Computed values

Formula & Symmetry & System & expt. & Functional & Remark & Result \\
\hline
bcc indium & - & (001) surface, 5.7 Å thin film & In (phase not stated): mean surface energy 0.674 J/m² (high temperature, printed temperature unit doubtful) & DFT (PBEsol) & doubtful: it includes the strain energy of another functional's geometry & surface formation energy 0.59 J m-2 \\
B$_4$BaCu$_4$O$_{12}$Sr & I422, tetragonal & - & - & hybrid DFT (HSE06) & not the ground state & maximum local spin moment 0.700 μ_B \\